1. GaSe-type Ga2SSe bilayer (upper layer Se-Ga-Ga-S, lower layer S-Ga-Ga-Se, from the bottom) sliding from AbbA BccB to AbbA CaaC stacking, sites lettered from the bottom, anions in capitals: optB86b-vdW (remark: not checked against measurements) lattice constant set equal to that of the freestanding monolayer 3.684 Å, electrostatic potential step change (top − bottom, in vacuum) 47.1 mV, reversible 2D polarisation P⊥ (half the absolute change in perpendicular dipole moment per unit area) 0.209 pC/m, single-layer 2D elastic constant C11 79.4 N/m, single-layer 2D elastic constant C12 18.2 N/m
2. titanium trialuminide (TiAl3) [I4/mmm, No. 139], D022 structure, in tension along [100], other stresses relaxed: r²SCAN (remark: not checked against measurements) engineering strain at the peak of the tensile stress–strain curve 12.5 %
3. diffusion of the pair of substitutional Cl and a vacancy on Ru sites along the coincidence interface of RuAl(110) with O-terminated α-quartz SiO2(0001), matched at 10:6 surface cells, rotated by 0°, SiO2 strained by 1.1% and -1%: PBEsol (remark: the same calculation in r2SCAN missed its lab check; an idealized interface; not relaxed in its magnetic state; the interface was relaxed in a higher electronic state) segregation energy of the defect from the RuAl lattice interior (negative = trapped at the boundary) -6.95 eV
4. m-zirconium(IV) oxide, niobium–germanium complex (Nb_Zr–Ge_Zr), charge -2, spin 1/2, about C1 symmetry, nucleus: Nb with 7 O at 2.00 to 2.28 Å, part of the defect and with the most spin: HSE06 (remark: transition-metal guests' couplings missed their lab check; the orbital term is left out, and may be large) anisotropic hyperfine constant b of ⁹³Nb (A∥ = a + 2b) -95.9 MHz